Computed values

Task: estimate the RPA@r²SCAN result for Ta2Te (P4/nmm, No. 129).
Answer: formation energy per atom -0.3 eV per atom

Task: estimate the HSE06 hybrid DFT result for t-lanthanum vanadate (remark: doubtful: it includes the strain energy of another functional's geometry).
Answer: formation energy per atom -3.2 eV per atom

Q: What does DFT (PBEsol) give for ordered YP0.75Sb0.25 (Cmmm, No. 65)?
A: The formation energy per atom is -1.5 eV per atom.

Task: estimate the PET-OMAD-S (machine-learned potential) result for CdLi2S4Sn (I-42m, No. 121).
Answer: formation energy per atom -0.9 eV per atom

Task: estimate the optB88-vdW result for sodium thiophosphate (Pmn21, No. 31) (remark: doubtful: it includes the strain energy of another functional's geometry).
Answer: formation energy per atom -1.0 eV per atom

Q: What does vdW-DF3-opt1 give for BiHMgPb (P4/nmm, No. 129)?
A: The formation energy per atom is 0.1 eV per atom.

Q: What does r²SCAN+SOC give for Hf6InSc2 (Immm, No. 71) (remark: doubtful: it includes the strain energy of another functional's geometry)?
A: The formation energy per atom is 0.0 eV per atom.

Task: estimate the optB88-vdW result for CN4Si2 (Aea2, No. 41).
Answer: formation energy per atom -0.7 eV per atom